Calculated properties

r2SCAN shifted to the HSE06 gap predicts that K6H5Cl (C2/m) has a refractive index n (λ → ∞) of 1.57, an ε$_{∞}$ of 2.45, a real refractive index (589 nm) of 1.60, a Δn (long-wavelength limit) of 0.001, a birefringence value (Δn) at λ = 589 nm of 0.001 and a constringence of 21.

r2SCAN+rVV10 shifted to the HSE06 gap predicts that needle-like SrHfSe$_{3}$ has a refractive index n (λ → ∞) of 2.92, an ε$_{∞}$ of 8.52, a real refractive index (589 nm) of 3.75, a Δn (long-wavelength limit) of 0.077, a birefringence value (Δn) at λ = 589 nm of 0.155 and a direct absorption onset at α = 1 μm⁻¹ of 1.84 eV.

r2SCAN+U shifted to the HSE06 gap predicts that ZnNi$_{2}$AsO$_{6}$ (P1, triclinic) has a refractive index n (λ → ∞) of 2.33, an ε$_{∞}$ of 5.45, a real refractive index (589 nm) of 2.80, a Δn (long-wavelength limit) of 0.429, a birefringence value (Δn) at λ = 589 nm of 0.975 and a direct absorption onset at α = 1 μm⁻¹ of 2.19 eV.

r2SCAN shifted to the HSE06 gap predicts that BeAm$_{2}$Si$_{2}$O$_{7}$ (P$\bar{4}$2$_{1}$m, tetragonal) has a refractive index n (λ → ∞) of 2.01, an ε$_{∞}$ of 4.03, a real refractive index (589 nm) of 2.17, a Δn (long-wavelength limit) of 0.081, a birefringence value (Δn) at λ = 589 nm of 0.180 and a direct absorption onset at α = 1 μm⁻¹ of 1.84 eV.

r2SCAN shifted to the HSE06 gap + SOC predicts that matlockite-type CaIF (P4/nmm) has a refractive index n (λ → ∞) of 1.91, an ε$_{∞}$ of 3.63, a real refractive index (589 nm) of 1.95, a Δn (long-wavelength limit) of 0.092, a birefringence value (Δn) at λ = 589 nm of 0.105 and a constringence of 28.

r2SCAN+rVV10 shifted to the HSE06 gap predicts that SiSeS (P2$_{1}$/c, monoclinic) has a refractive index n (λ → ∞) of 2.27, an ε$_{∞}$ of 5.14, a real refractive index (589 nm) of 2.36, a Δn (long-wavelength limit) of 0.199, a birefringence value (Δn) at λ = 589 nm of 0.237 and a constringence of 19.

r2SCAN+rVV10 shifted to the HSE06 gap gives GeSCl2 (Pnna) a refractive index n (λ → ∞) of 1.91, an ε$_{∞}$ of 3.63, a real refractive index (589 nm) of 1.95, a Δn (long-wavelength limit) of 0.042, a birefringence value (Δn) at λ = 589 nm of 0.046 and a constringence of 28.

r2SCAN shifted to the HSE06 gap gives strontium copper indium phosphide (SrCuInP2) (C2/m) a refractive index n (λ → ∞) of 3.06, an ε$_{∞}$ of 9.37, a real refractive index (589 nm) of 3.42, a Δn (long-wavelength limit) of 0.398, a birefringence value (Δn) at λ = 589 nm of 0.257 and a direct absorption onset at α = 1 μm⁻¹ of 1.24 eV.

r2SCAN+rVV10 shifted to the HSE06 gap gives TlTaSBr$_{4}$ (C2, monoclinic) a refractive index n (λ → ∞) of 2.32, an ε$_{∞}$ of 5.40, a real refractive index (589 nm) of 2.49, a Δn (long-wavelength limit) of 0.192, a birefringence value (Δn) at λ = 589 nm of 0.237 and a constringence of 9.8.

r2SCAN+rVV10 shifted to the HSE06 gap predicts that Ca$_{2}$GaSbSe$_{5}$ (Cmc2$_{1}$, orthorhombic) has a refractive index n (λ → ∞) of 2.99, an ε$_{∞}$ of 8.93, a real refractive index (589 nm) of 3.55, a Δn (long-wavelength limit) of 0.120, a birefringence value (Δn) at λ = 589 nm of 0.239 and a direct absorption onset at α = 1 μm⁻¹ of 2.07 eV.

r2SCAN+rVV10 shifted to the HSE06 gap gives PuBr$_{2}$Cl$_{6}$ (C2/c, monoclinic) a refractive index n (λ → ∞) of 2.01, an ε$_{∞}$ of 4.03, a real refractive index (589 nm) of 2.17, a Δn (long-wavelength limit) of 0.441, a birefringence value (Δn) at λ = 589 nm of 0.560 and a direct absorption onset at α = 1 μm⁻¹ of 2.03 eV.

r2SCAN+U shifted to the HSE06 gap gives rubidium uranium fluoride (Rb3UF8) (I4/mmm) a refractive index n (λ → ∞) of 1.49, an ε$_{∞}$ of 2.23, a real refractive index (589 nm) of 1.51, a Δn (long-wavelength limit) of 0.009, a birefringence value (Δn) at λ = 589 nm of 0.010 and a constringence of 54.